Relaxed structures from a DFT study of these cases:
- an O vacancy with added H near the interface of SiO2 on the polar faces of GaN
- an O vacancy near the interface of SiO2 on the polar faces of GaN

They can include metastable forms and reference structures, such as a clean host or a free molecule. Learned potentials proposed many of the starting structures, and made any amorphous part.

A periodic cell (Ga79H7N75O72Si33, net moment 1 μB), relaxed in r2SCAN:
266
Lattice="11.4786 0 0 -0.4415 11.4701 0 0.483 -0.349 25.1699" pbc="T T T"
N 2.297 8.864 0.429
N 8.46 7.219 0.504
N 4.595 11.133 0.582
N 9.383 4.198 0.687
N 6.253 4.9 0.733
N 3.226 5.75 0.703
N 0.118 6.493 0.71
N 5.414 8.035 0.668
N 1.889 0.479 0.84
N 1.013 3.485 0.839
N 10.709 9.58 0.816
N 7.723 10.376 0.827
N 10.318 1.204 0.894
N 7.201 1.943 0.882
N 4.114 2.74 0.955
Ga 4.075 9.367 1.208
Ga 3.721 0.901 1.343
Ga 8.019 5.448 1.266
Ga 1.881 7.074 1.261
Ga 10.256 7.752 1.252
Ga 7.201 8.569 1.319
Ga 1.025 10.108 1.321
Ga 6.759 0.133 1.377
Ga 8.98 2.447 1.432
Ga 2.767 4.013 1.43
Ga 11.124 4.752 1.361
Ga 5.002 6.223 1.36
Ga 0.565 1.722 1.498
Ga 5.885 3.204 1.517
Ga 9.455 10.906 1.489
N 8.067 5.509 3.248
N 1.904 7.06 3.234
N 10.257 7.791 3.235
N 4.098 9.333 3.199
N 6.76 0.136 3.331
N 3.685 0.905 3.317
N 11.152 4.737 3.314
N 4.995 6.271 3.296
N 7.199 8.552 3.265
N 1.026 10.086 3.273
N 0.589 1.693 3.413
N 8.96 2.451 3.379
N 5.879 3.206 3.426
N 2.773 3.992 3.359
N 9.424 10.861 3.407
Ga 3.226 5.788 3.937
Ga 0.127 6.538 3.898
Ga 8.513 7.275 3.933
Ga 5.422 8.065 3.911
Ga 2.356 8.829 3.918
Ga 10.746 9.555 3.944
Ga 4.552 11.093 3.948
Ga 1.92 0.393 3.961
Ga 10.295 1.184 4.024
Ga 7.2 1.914 4.007
Ga 4.095 2.693 3.992
Ga 1.007 3.489 3.994
Ga 9.38 4.252 3.962
Ga 6.323 5.012 3.975
Ga 7.642 10.33 3.968
N 1.908 0.393 5.911
N 7.192 1.925 5.94
N 4.097 2.702 5.937
N 1.011 3.473 5.925
N 9.382 4.25 5.91
N 6.319 5.013 5.918
N 3.245 5.779 5.877
N 0.14 6.536 5.864
N 8.516 7.284 5.892
N 5.442 8.061 5.872
N 2.364 8.837 5.869
N 10.757 9.568 5.891
N 7.651 10.332 5.918
N 4.562 11.099 5.902
N 10.3 1.173 5.966
Ga 3.673 0.899 6.543
Ga 8.956 2.457 6.547
Ga 2.775 4.009 6.532
Ga 11.158 4.749 6.519
Ga 1.923 7.053 6.498
Ga 10.282 7.801 6.53
Ga 9.427 10.83 6.55
Ga 6.768 0.135 6.566
Ga 0.606 1.681 6.564
Ga 5.877 3.227 6.552
Ga 8.067 5.517 6.591
Ga 5.001 6.289 6.565
Ga 7.197 8.556 6.569
Ga 4.128 9.318 6.558
Ga 1.033 10.084 6.561
N 1.95 7.056 8.421
N 6.784 0.139 8.513
N 3.673 0.902 8.488
N 0.622 1.681 8.531
N 8.948 2.449 8.479
N 5.873 3.234 8.499
N 2.757 4.023 8.467
N 11.152 4.734 8.46
N 5.014 6.288 8.519
N 10.278 7.805 8.479
N 7.211 8.561 8.527
N 4.149 9.315 8.504
N 1.04 10.088 8.526
N 9.455 10.821 8.5
N 8.056 5.507 8.556
Ga 10.285 1.169 9.047
Ga 4.075 2.729 9.042
Ga 0.182 6.539 8.992
Ga 7.183 1.941 9.134
Ga 1.013 3.501 9.125
Ga 9.393 4.219 9.138
Ga 4.565 11.1 9.139
Ga 1.941 0.382 9.175
Ga 6.278 5.001 9.233
Ga 3.246 5.789 9.155
Ga 8.524 7.29 9.187
Ga 5.458 8.053 9.24
Ga 2.385 8.811 9.161
Ga 10.774 9.549 9.198
Ga 7.688 10.341 9.164
N 4.011 2.767 10.93
N 0.242 6.528 10.862
N 10.291 1.175 10.957
N 7.162 1.951 11.087
N 0.959 3.496 11.139
N 9.385 4.189 11.084
N 3.263 5.781 11.078
N 2.404 8.817 11.072
N 7.751 10.369 11.108
N 4.56 11.147 11.074
N 8.539 7.264 11.171
N 5.506 8.053 11.208
N 10.813 9.487 11.216
N 1.953 0.405 11.251
N 6.234 4.961 11.254
Ga 0.546 1.664 11.482
Ga 11.129 4.858 11.594
Ga 10.371 7.616 11.635
Ga 6.789 0.143 11.678
Ga 3.78 1.023 11.655
Ga 8.95 2.398 11.711
Ga 5.75 3.122 11.685
Ga 1.936 7.038 11.731
Ga 9.543 10.869 11.724
Ga 2.768 4.032 11.765
Ga 8.038 5.447 11.759
Ga 7.265 8.608 11.843
Ga 4.938 6.314 11.947
Ga 4.134 9.357 11.889
Ga 1.124 10.018 11.895
O 10.671 6 13.08
O 4.888 2.044 13.195
H 1.748 6.917 13.246
O 10.714 -0.02 13.342
H 2.738 3.95 13.292
O 6.63 -0.162 13.446
O 8.909 1.924 13.466
O 8.187 5.303 13.557
O 7.467 8.952 13.656
O 1.554 9.857 13.664
O 4.747 6.415 13.794
Si 9.614 5.552 14.239
Si 9.729 0.828 14.322
Si 7.05 10.331 14.365
Si 4.921 2.443 14.762
O 6.071 3.578 14.914
H 0.554 7.854 14.912
Si 1.638 8.844 14.915
O 10.097 4.212 14.988
O 8.29 11.18 15.005
Si 3.894 6.687 15.136
O 3.095 8.105 15.062
O 3.498 2.901 15.345
O 2.794 5.476 15.343
O 9.616 6.798 15.284
O 10.568 1.626 15.469
O 5.308 1.117 15.687
O 0.959 3.472 15.678
O 5.979 10.079 15.652
Si 10.87 3.153 15.924
Si 2.461 4.011 15.933
O 7.38 5.789 16.062
Si 6.777 4.273 16.201
O 1.484 9.718 16.302
Si 5.036 11.153 16.276
Si 8.52 6.915 16.447
O 4.79 6.76 16.539
O 8.16 8.496 16.663
O 7.871 3.219 16.75
O 10.419 9.957 16.905
O 5.607 4.408 17.321
O 10.344 3.304 17.475
O 2.605 4.072 17.523
Si 0.439 9.686 17.521
Si 8.94 9.652 17.508
O 4.263 10.805 17.59
O 7.92 10.911 17.741
Si 5.257 5.91 17.858
O 9.113 6.463 17.884
Si 8.827 3.168 18.07
O 0.484 8.246 18.302
O 0.873 10.874 18.553
O 6.591 6.399 18.695
O 8.596 1.782 18.866
Si 2.707 4.872 18.905
O 4.041 5.8 18.914
O 9.305 9.203 19.028
Si 7.969 0.314 19.073
O 8.36 4.34 19.097
O 1.428 5.842 19.121
Si 8.129 5.951 19.071
Si 4.834 -0.135 19.169
O 6.366 0.364 19.22
O 3.905 1.171 19.317
Si 0.958 7.328 19.559
O 2.821 3.686 19.983
Si 1.144 -0.115 20.099
O 3.999 10.051 20.064
O 2.242 8.05 20.228
Si 3.055 2.138 20.342
O 1.588 1.421 20.364
Si 9.393 10.09 20.389
O 8.094 11.054 20.401
O 8.585 6.604 20.467
O 10.641 11.108 20.495
O 11.212 7.129 20.622
Si 2.819 9.364 20.971
O 1.635 10.46 21.063
Si 9.762 7.344 21.301
O 9.475 8.93 21.487
O 3.947 2.226 21.679
O 5.351 0.062 22.307
O 3.224 8.923 22.476
Si 4.832 1.494 22.806
O 9.667 6.745 22.824
O 5.729 8.968 23.372
O 4.925 4.478 23.488
O 11.07 4.589 23.521
O 2.333 5.056 23.54
O 1.106 7.653 23.505
O 6.052 2.249 23.561
O 9.784 2.233 23.599
O 8.37 4.418 23.613
O 6.979 6.571 23.64
O 1.125 1.195 23.71
O 7.79 -0.246 23.771
O 4.284 6.918 23.786
O 8.325 8.641 23.82
Si 2.273 8.703 23.798
Ga 5.602 10.708 23.76
O 9.913 10.662 23.799
O 3.701 1.033 23.938
Ga 0.764 5.898 23.926
Si 8.532 7.055 23.94
O 1.634 10.207 23.866
Si 9.797 3.772 24.035
Ga 6.61 4.021 23.962
Ga 10.86 0.901 24.097
Si 3.783 5.391 24.078
Si 5.741 7.572 24.07
Si 8.45 10.178 24.23
Si 2.309 0.285 24.255
H 7.658 1.564 25.026
H 1.503 3.082 24.986
H 11.138 9.351 24.97
H 4.679 2.42 25.11

A periodic cell (Ga79H7N75O72Si33, charge -1), relaxed in r2SCAN:
266
Lattice="11.4786 0 0 -0.4415 11.4701 0 0.483 -0.349 25.1699" pbc="T T T"
N 2.293 8.884 0.419
N 8.462 7.24 0.49
N 4.594 11.148 0.578
N 9.377 4.219 0.684
N 6.249 4.92 0.725
N 3.219 5.771 0.7
N 0.112 6.514 0.705
N 5.413 8.048 0.664
N 1.887 0.5 0.832
N 1.007 3.509 0.835
N 10.708 9.602 0.809
N 7.722 10.387 0.811
N 10.312 1.225 0.889
N 7.195 1.961 0.873
N 4.108 2.764 0.947
Ga 10.252 7.774 1.248
Ga 4.071 9.383 1.203
Ga 3.72 0.922 1.336
Ga 8.013 5.472 1.26
Ga 1.874 7.096 1.258
Ga 7.199 8.583 1.313
Ga 1.024 10.129 1.317
Ga 6.759 0.148 1.367
Ga 8.973 2.468 1.425
Ga 2.76 4.035 1.431
Ga 11.117 4.775 1.359
Ga 4.996 6.24 1.359
Ga 0.561 1.744 1.49
Ga 5.88 3.225 1.511
Ga 9.45 10.925 1.481
N 8.055 5.538 3.243
N 1.892 7.085 3.229
N 10.245 7.817 3.23
N 4.087 9.355 3.193
N 6.75 0.161 3.319
N 3.679 0.932 3.306
N 11.141 4.765 3.309
N 4.982 6.295 3.293
N 7.187 8.575 3.258
N 1.017 10.111 3.268
N 0.58 1.722 3.402
N 8.947 2.479 3.369
N 5.868 3.233 3.418
N 2.763 4.02 3.358
N 9.412 10.886 3.398
Ga 3.213 5.817 3.945
Ga 0.115 6.566 3.9
Ga 8.502 7.303 3.936
Ga 5.409 8.089 3.913
Ga 2.346 8.852 3.92
Ga 10.735 9.581 3.943
Ga 4.542 11.117 3.945
Ga 1.912 0.421 3.952
Ga 10.284 1.212 4.011
Ga 7.187 1.94 4.001
Ga 4.085 2.719 3.991
Ga 0.996 3.517 3.994
Ga 9.369 4.281 3.96
Ga 6.31 5.04 3.977
Ga 7.629 10.355 3.962
N 1.897 0.427 5.894
N 10.282 1.208 5.947
N 7.173 1.957 5.93
N 4.085 2.734 5.931
N 0.994 3.508 5.92
N 9.367 4.285 5.905
N 6.298 5.047 5.918
N 3.225 5.816 5.882
N 0.121 6.57 5.863
N 8.499 7.32 5.894
N 5.421 8.09 5.87
N 2.348 8.86 5.868
N 10.74 9.599 5.89
N 7.627 10.363 5.906
N 4.543 11.126 5.894
Ga 3.66 0.931 6.546
Ga 8.936 2.49 6.539
Ga 2.762 4.041 6.535
Ga 11.143 4.786 6.526
Ga 1.897 7.081 6.523
Ga 10.265 7.831 6.542
Ga 1.025 10.119 6.55
Ga 9.401 10.869 6.531
Ga 6.746 0.169 6.569
Ga 0.59 1.709 6.553
Ga 5.863 3.26 6.559
Ga 8.047 5.549 6.591
Ga 4.981 6.323 6.586
Ga 7.17 8.59 6.574
Ga 4.108 9.348 6.571
N 1.906 7.083 8.449
N 6.757 0.179 8.506
N 3.659 0.941 8.482
N 0.601 1.709 8.506
N 8.923 2.49 8.462
N 5.859 3.273 8.501
N 2.745 4.058 8.46
N 11.136 4.777 8.463
N 8.032 5.544 8.55
N 4.987 6.326 8.539
N 10.253 7.845 8.5
N 7.169 8.601 8.526
N 4.116 9.348 8.507
N 1.032 10.134 8.501
N 9.416 10.875 8.471
Ga 10.261 1.218 9.034
Ga 4.062 2.765 9.05
Ga 7.165 1.976 9.148
Ga 1 3.526 9.111
Ga 9.375 4.254 9.136
Ga 0.15 6.565 9.057
Ga 10.756 9.633 9.134
Ga 1.93 0.424 9.173
Ga 3.216 5.823 9.181
Ga 8.47 7.329 9.176
Ga 2.358 8.844 9.193
Ga 7.654 10.382 9.162
Ga 4.541 11.128 9.169
Ga 6.259 5.038 9.255
Ga 5.412 8.101 9.292
N 10.264 1.232 10.937
N 4.003 2.813 10.931
N 0.139 6.561 10.969
N 7.153 1.99 11.097
N 0.959 3.506 11.079
N 9.37 4.22 11.056
N 3.209 5.821 11.101
N 2.339 8.838 11.08
N 10.785 9.615 11.128
N 7.717 10.408 11.098
N 4.539 11.182 11.079
N 1.942 0.447 11.247
N 8.493 7.319 11.177
N 5.452 8.099 11.242
N 6.235 5.004 11.274
Ga 10.301 7.81 11.427
Ga 0.526 1.693 11.47
Ga 11.123 4.813 11.644
Ga 6.749 0.177 11.687
Ga 3.786 1.063 11.668
Ga 8.933 2.446 11.729
Ga 5.738 3.16 11.706
Ga 9.492 10.941 11.7
Ga 2.737 4.055 11.767
Ga 8.057 5.479 11.775
Ga 1.885 7.087 11.798
Ga 4.909 6.357 11.946
Ga 7.194 8.662 11.867
Ga 1.103 10.065 11.86
Ga 4.047 9.424 12.17
O 4.881 2.071 13.185
O 10.72 0.004 13.299
H 2.671 3.937 13.286
H 1.708 6.975 13.312
O 11.076 5.297 13.384
O 6.654 -0.072 13.462
O 8.983 1.979 13.488
O 8.386 5.244 13.527
O 7.419 9.005 13.659
O 1.28 9.78 13.683
O 4.75 6.339 13.8
Si 9.752 0.824 14.324
Si 9.782 5.312 14.319
Si 7.007 10.378 14.405
Si 4.923 2.4 14.78
Si 2.309 9.356 14.817
O 6.098 3.521 14.939
O 8.31 11.18 14.988
O 3.113 8.01 15.112
H 3.52 10.537 15.093
Si 3.923 6.594 15.151
O 9.757 6.674 15.247
O 3.467 2.888 15.284
O 9.894 4.082 15.354
O 2.777 5.441 15.363
O 10.632 1.532 15.499
O 5.256 1.101 15.701
O 5.953 10.124 15.663
O 0.919 3.457 15.78
Si 2.447 3.967 15.935
O 7.467 5.681 16.047
Si 4.678 11.011 16.039
Si 10.859 3.029 16.076
Si 6.839 4.174 16.229
O 1.572 9.676 16.231
Si 8.639 6.794 16.398
O 4.829 6.676 16.541
O 8.274 8.379 16.615
O 7.871 3.093 16.839
O 10.513 9.849 16.839
O 5.665 4.345 17.343
O 2.698 4.003 17.514
Si 9.036 9.549 17.456
Si 0.531 9.615 17.451
O 4.128 10.74 17.516
O 10.37 3.051 17.647
O 8.063 10.829 17.71
Si 5.315 5.843 17.864
O 9.19 6.344 17.861
Si 8.817 3.031 18.162
O 0.607 8.189 18.253
O 0.93 10.815 18.488
O 6.655 6.343 18.683
Si 2.765 4.81 18.89
O 4.101 5.737 18.928
Si 4.812 -0.222 19.048
Si 7.965 0.162 19.028
O 8.518 1.672 18.972
O 9.409 9.09 18.979
O 6.37 0.15 19.131
O 8.392 4.263 19.145
O 1.478 5.774 19.076
Si 8.19 5.875 19.053
O 3.973 1.145 19.279
Si 1.02 7.259 19.525
Si 1.156 -0.183 20.032
O 2.832 3.626 19.973
O 3.951 10.024 20.032
O 2.298 7.946 20.24
O 1.648 1.331 20.333
Si 3.103 2.076 20.3
Si 9.436 10.011 20.32
O 8.642 6.559 20.442
O 8.078 10.879 20.359
O 10.63 11.1 20.379
O 11.266 7.057 20.582
Si 2.81 9.308 20.944
O 1.557 10.329 21.019
Si 9.822 7.298 21.269
O 9.58 8.89 21.454
O 3.971 2.2 21.652
O 5.351 0.049 22.316
O 3.22 8.921 22.468
Si 4.844 1.49 22.793
O 9.688 6.734 22.81
O 5.745 8.975 23.373
O 6.064 2.254 23.546
O 4.913 4.473 23.498
O 11.078 4.592 23.526
O 2.329 5.085 23.537
O 1.09 7.68 23.507
O 9.78 2.247 23.599
O 8.367 4.426 23.607
O 6.993 6.587 23.632
O 1.127 1.222 23.711
O 7.796 -0.231 23.766
O 4.299 6.922 23.777
Si 2.264 8.726 23.785
O 8.355 8.658 23.782
Ga 5.609 10.713 23.763
O 9.923 10.681 23.792
O 3.705 1.059 23.933
Ga 0.756 5.92 23.921
Si 8.55 7.072 23.916
O 1.64 10.235 23.85
Si 9.794 3.786 24.032
Ga 6.608 4.026 23.953
Ga 10.862 0.92 24.091
Si 3.78 5.405 24.077
Si 5.751 7.58 24.066
Si 2.314 0.31 24.247
Si 8.458 10.191 24.212
H 7.651 1.583 25.017
H 1.498 3.109 24.981
H 11.137 9.371 24.963
H 4.663 2.446 25.102

A periodic cell (Ga79H7N75O72Si33, net moment 1 μB), relaxed in r2SCAN:
266
Lattice="11.4786 0 0 -0.4415 11.4701 0 0.483 -0.349 25.1699" pbc="T T T"
N 2.276 8.851 0.439
N 8.437 7.205 0.514
N 4.571 11.113 0.592
N 9.358 4.184 0.693
N 6.228 4.885 0.74
N 3.201 5.737 0.709
N 0.094 6.481 0.708
N 5.391 8.017 0.68
N 1.861 0.46 0.846
N 0.988 3.471 0.84
N 10.685 9.564 0.821
N 7.699 10.356 0.833
N 10.293 1.191 0.898
N 7.174 1.928 0.888
N 4.086 2.727 0.962
Ga 10.232 7.737 1.25
Ga 4.051 9.35 1.212
Ga 3.695 0.885 1.336
Ga 7.993 5.434 1.265
Ga 1.856 7.062 1.26
Ga 7.177 8.553 1.322
Ga 1.001 10.092 1.321
Ga 6.735 0.115 1.373
Ga 8.954 2.433 1.428
Ga 2.739 4.001 1.43
Ga 11.099 4.741 1.353
Ga 4.976 6.207 1.364
Ga 0.541 1.708 1.494
Ga 5.858 3.189 1.517
Ga 9.431 10.892 1.485
N 8.038 5.499 3.25
N 1.876 7.05 3.24
N 10.23 7.779 3.237
N 4.069 9.321 3.21
N 6.73 0.124 3.333
N 3.657 0.894 3.319
N 11.125 4.727 3.31
N 4.965 6.261 3.303
N 7.168 8.54 3.272
N 0.999 10.073 3.277
N 0.562 1.682 3.413
N 8.93 2.441 3.379
N 5.847 3.195 3.429
N 2.744 3.982 3.361
N 9.396 10.849 3.408
Ga 3.195 5.776 3.938
Ga 0.098 6.526 3.896
Ga 8.486 7.265 3.928
Ga 5.392 8.054 3.913
Ga 2.327 8.819 3.922
Ga 10.72 9.543 3.939
Ga 4.522 11.083 3.948
Ga 1.891 0.381 3.956
Ga 10.267 1.174 4.015
Ga 7.169 1.903 3.998
Ga 4.061 2.683 3.99
Ga 0.977 3.479 3.988
Ga 9.354 4.244 3.954
Ga 6.294 5.002 3.97
Ga 7.614 10.32 3.961
N 1.876 0.383 5.909
N 7.156 1.918 5.933
N 4.057 2.696 5.94
N 0.977 3.466 5.918
N 9.353 4.249 5.903
N 6.286 5.007 5.915
N 3.21 5.768 5.883
N 0.109 6.525 5.867
N 8.488 7.28 5.89
N 5.407 8.054 5.884
N 2.332 8.831 5.883
N 10.729 9.559 5.891
N 7.617 10.326 5.915
N 4.527 11.092 5.912
N 10.268 1.166 5.959
Ga 3.633 0.895 6.543
Ga 8.921 2.456 6.525
Ga 5.84 3.22 6.54
Ga 2.73 3.999 6.542
Ga 11.13 4.736 6.522
Ga 1.888 7.041 6.495
Ga 10.253 7.793 6.527
Ga 9.397 10.822 6.532
Ga 6.737 0.132 6.556
Ga 0.577 1.676 6.554
Ga 8.036 5.512 6.579
Ga 4.965 6.276 6.559
Ga 7.17 8.549 6.557
Ga 4.094 9.314 6.562
Ga 0.997 10.083 6.564
N 1.913 7.049 8.422
N 6.749 0.141 8.512
N 3.629 0.902 8.494
N 0.592 1.671 8.51
N 8.907 2.458 8.451
N 5.83 3.231 8.486
N 2.7 4.017 8.48
N 11.127 4.72 8.465
N 8.018 5.512 8.541
N 4.974 6.276 8.521
N 10.25 7.799 8.48
N 7.183 8.558 8.522
N 4.112 9.316 8.537
N 1.001 10.093 8.541
N 9.421 10.812 8.48
Ga 10.253 1.176 8.999
Ga 4.033 2.734 9.037
Ga 0.146 6.523 8.995
Ga 7.151 1.953 9.115
Ga 9.359 4.225 9.117
Ga 2.319 8.797 9.134
Ga 7.66 10.343 9.149
Ga 4.532 11.133 9.113
Ga 1.891 0.398 9.215
Ga 0.96 3.462 9.175
Ga 6.25 4.988 9.222
Ga 3.2 5.777 9.165
Ga 8.499 7.286 9.184
Ga 5.447 8.028 9.194
Ga 10.732 9.545 9.194
N 10.219 1.191 10.874
N 3.969 2.774 10.918
N 0.215 6.529 10.863
N 7.115 1.966 11.063
N 9.344 4.217 11.054
N 3.217 5.776 11.086
N 2.36 8.804 11.083
N 7.73 10.373 11.094
N 4.525 11.155 11.102
N 0.886 3.435 11.195
N 6.206 4.964 11.231
N 8.501 7.275 11.16
N 5.476 8.056 11.216
N 10.776 9.494 11.237
N 1.918 0.409 11.266
Ga 4.116 9.341 11.467
Ga 8.912 2.426 11.646
Ga 11.092 4.848 11.598
Ga 6.792 0.169 11.676
Ga 3.732 1.062 11.699
Ga 0.422 1.579 11.7
Ga 5.705 3.131 11.696
Ga 10.338 7.602 11.662
Ga 9.529 10.918 11.654
Ga 2.703 4.011 11.774
Ga 8.005 5.457 11.753
Ga 1.886 7.004 11.783
Ga 4.906 6.27 11.945
Ga 7.266 8.624 11.864
Ga 1.08 10.04 11.912
O 10.619 6.039 13.055
O 11.019 0.387 13.154
O 4.863 2.085 13.167
H 2.703 3.973 13.298
H 1.689 6.927 13.293
O 6.691 -0.115 13.426
O 8.983 2.039 13.416
O 8.156 5.343 13.546
O 7.431 8.96 13.653
O 1.409 9.729 13.659
O 4.824 6.346 13.774
Si 9.879 0.975 14.224
Si 9.577 5.599 14.238
Si 7.133 10.392 14.356
O 8.572 11.144 14.685
Si 4.917 2.444 14.772
O 3.292 8.175 14.836
O 6.1 3.571 14.899
Si 2.374 9.518 14.931
O 10.075 4.269 14.989
H 3.301 10.656 14.973
Si 3.977 6.727 15.1
O 3.499 3.027 15.274
O 2.805 5.598 15.334
O 9.618 6.853 15.267
O 10.627 1.718 15.451
O 5.185 1.109 15.611
O 0.964 3.613 15.66
O 6.223 10.284 15.699
Si 10.892 3.249 15.934
Si 2.483 4.117 15.905
O 7.424 5.786 16.055
Si 6.801 4.268 16.189
O 1.521 9.446 16.299
Si 5.997 0.043 16.536
O 4.846 6.806 16.511
Si 8.548 6.92 16.465
O 8.202 8.491 16.725
O 7.898 3.232 16.764
O 10.508 9.862 16.941
O 5.627 4.442 17.298
O 10.364 3.356 17.481
O 2.636 4.147 17.492
Si 0.522 9.55 17.538
Si 9.035 9.604 17.578
O 4.519 10.845 17.617
Si 5.308 5.95 17.833
O 8.111 10.918 17.816
O 9.169 6.432 17.88
Si 8.849 3.179 18.087
O 0.531 8.143 18.363
O 1.011 10.761 18.522
O 6.645 6.425 18.673
O 8.659 1.8 18.895
Si 2.797 4.872 18.907
O 4.093 5.853 18.89
Si 8.084 0.311 19.137
O 8.376 4.346 19.12
Si 8.171 5.956 19.074
O 9.393 9.13 19.09
Si 4.997 -0.208 19.192
O 1.505 5.783 19.24
O 4.057 1.099 19.387
O 6.514 0.284 19.464
Si 1.016 7.269 19.642
O 3.004 3.646 19.919
Si 1.285 -0.145 20.041
O 4.118 9.958 20.071
O 1.67 1.417 20.237
Si 3.159 2.095 20.307
O 2.27 8.041 20.305
Si 9.527 10.06 20.422
O 8.621 6.616 20.472
O 10.804 11.037 20.479
O 8.282 11.077 20.456
O 11.262 7.052 20.691
Si 2.916 9.357 20.989
O 1.798 10.52 21.062
Si 9.805 7.32 21.329
O 9.587 8.913 21.541
O 3.92 2.213 21.725
O 5.328 0.037 22.326
O 3.252 8.929 22.523
Si 4.814 1.469 22.825
O 9.664 6.711 22.85
O 5.741 8.946 23.387
O 4.906 4.456 23.501
O 11.06 4.558 23.536
O 2.314 5.039 23.548
O 1.102 7.637 23.506
O 6.034 2.223 23.59
O 9.755 2.214 23.61
O 8.349 4.399 23.622
O 1.107 1.187 23.721
O 6.967 6.55 23.654
O 7.768 -0.259 23.792
O 4.272 6.897 23.794
O 8.321 8.624 23.819
Si 2.259 8.695 23.8
O 9.895 10.649 23.815
Ga 5.582 10.683 23.766
Ga 0.743 5.885 23.917
Si 8.519 7.039 23.946
O 1.593 10.188 23.874
O 3.689 0.999 23.967
Si 9.775 3.753 24.038
Ga 6.59 3.997 23.964
Ga 10.841 0.888 24.094
Si 3.763 5.374 24.081
Si 5.728 7.55 24.078
Si 8.43 10.161 24.231
Si 2.286 0.265 24.256
H 7.627 1.548 25.031
H 1.48 3.068 24.986
H 11.117 9.337 24.974
H 4.651 2.408 25.118
